{"compound": "Mo(110) (clean) vs. a-HfO2 (6.7 OH nm⁻²)", "system": "initial uptake of bis(ethylbenzene)molybdenum with no inhibitor, precursor at 10 Pa", "method": "transition-state theory on rev-vdW-DF2//r2SCAN+rVV10 (no better than guessing on published processes)", "remark": "this method missed its lab check on sticking probabilities; first steps on ideal surfaces, not a film's selectivity; one patch of a glass that a learned potential made; the limits are for a further step that takes 1 s or no time; this approach missed its lab check on selectivity; uptake on HfO2 may be too low; uptake on Mo(110) may be too high", "minimum log10 ratio of the uptake rate on Mo(110) to that on HfO2 at 150 °C": 10.9, "minimum log10 ratio of the uptake rate on Mo(110) to that on HfO2 at 250 °C": 10.0, "minimum log10 ratio of the uptake rate on Mo(110) to that on HfO2 at 350 °C": 9.3, "upper limit of the common logarithm of the uptake rate on Mo(110) divided by that on HfO2, 150 °C": 12.6, "upper limit of the common logarithm of the uptake rate on Mo(110) divided by that on HfO2, 250 °C": 14.0, "upper limit of the common logarithm of the uptake rate on Mo(110) divided by that on HfO2, 350 °C": 14.9}